formula, space group, functional, result
Ba₂(Se₂O₅)(SeO₃), P1̄, r2SCAN, elastic constant (C24) 1.8 GPa; elastic constant (C25) -1.6 GPa; elastic constant (C26) 0.0 GPa; elastic constant (C34) -1.8 GPa; elastic constant (C35) -4.3 GPa; elastic constant (C36) 3.1 GPa
C₇H₇NO₅U, P1̄, r2SCAN+rVV10, elastic constant (C45) 2.8 GPa; elastic constant (C46) 2.3 GPa; elastic constant (C56) 4.9 GPa
La₄Cu₆MgS₁₀, P1̄, r2SCAN, elastic constant (C24) 0.2 GPa; elastic constant (C25) -4.4 GPa; elastic constant (C26) -0.1 GPa; elastic constant (C34) 3.7 GPa; elastic constant (C35) 4.1 GPa; elastic constant (C36) -6.0 GPa
NaSrCrF₆, P2₁/c, r2SCAN+U, elastic constant (C44) 30.3 GPa; elastic constant (C55) 29.0 GPa; elastic constant (C66) 28.3 GPa; elastic constant (C15) 14.4 GPa; elastic constant (C25) -0.3 GPa; elastic constant (C35) 11.4 GPa
Sc4MgPtCu2, R-3m, r2SCAN, elastic constant (C11) 142 GPa; elastic constant (C12) 70.0 GPa; elastic constant (C13) 54.0 GPa; elastic constant (C33) 149 GPa; elastic constant (C44) 31.1 GPa; elastic constant (C14) -6.1 GPa
Sc2AlB2, Cmmm, r2SCAN, elastic constant (C44) 153 GPa; elastic constant (C55) 153 GPa; elastic constant (C66) 151 GPa
C8H10N14O4, P-1, r2SCAN+rVV10, elastic constant (C11) 41.5 GPa; elastic constant (C12) 11.1 GPa; elastic constant (C13) 4.2 GPa; elastic constant (C22) 19.7 GPa; elastic constant (C23) 14.2 GPa; elastic constant (C33) 56.2 GPa
ZrTaVO₆, P4₂nm, r2SCAN+U, elastic constant (C11) 284 GPa; elastic constant (C12) 194 GPa; elastic constant (C13) 160 GPa; elastic constant (C33) 433 GPa; elastic constant (C44) 70.3 GPa; elastic constant (C66) 212 GPa
V₇Ru, I4/mmm, r2SCAN, elastic constant (C11) 278 GPa; elastic constant (C12) 210 GPa; elastic constant (C13) 162 GPa; elastic constant (C33) 324 GPa; elastic constant (C44) 31.3 GPa; elastic constant (C66) 104 GPa
Ti₂MoSi₆, C222, r2SCAN, elastic constant (C44) 128 GPa; elastic constant (C55) 127 GPa; elastic constant (C66) 159 GPa
Cs₂MgSe₂, Ibam, r2SCAN+rVV10, elastic constant (C11) 30.7 GPa; elastic constant (C12) 17.7 GPa; elastic constant (C13) 13.3 GPa; elastic constant (C22) 39.5 GPa; elastic constant (C23) 8.3 GPa; elastic constant (C33) 49.9 GPa
Cs₃HS₂O₈, C2/m, r2SCAN, elastic constant (C44) 12.2 GPa; elastic constant (C55) 12.6 GPa; elastic constant (C66) 12.2 GPa; elastic constant (C15) 9.4 GPa; elastic constant (C25) -3.8 GPa; elastic constant (C35) -1.0 GPa
ThRu₂Si₂, I4/mmm, r2SCAN, elastic constant (C11) 301 GPa; elastic constant (C12) 155 GPa; elastic constant (C13) 104 GPa; elastic constant (C33) 259 GPa; elastic constant (C44) 95.7 GPa; elastic constant (C66) 137 GPa
Bi₅Rh₂O₁₂, C2/m, r2SCAN, elastic constant (C11) 235 GPa; elastic constant (C12) 92.6 GPa; elastic constant (C13) 96.6 GPa; elastic constant (C22) 241 GPa; elastic constant (C23) 102 GPa; elastic constant (C33) 193 GPa
V₂Te₃, P1̄, r2SCAN, elastic constant (C11) 89.0 GPa; elastic constant (C12) 29.0 GPa; elastic constant (C13) 24.0 GPa; elastic constant (C22) 89.7 GPa; elastic constant (C23) 30.7 GPa; elastic constant (C33) 108 GPa
Sc6NiRh5, Immm, r2SCAN, elastic constant (C44) 56.4 GPa; elastic constant (C55) 32.0 GPa; elastic constant (C66) 56.3 GPa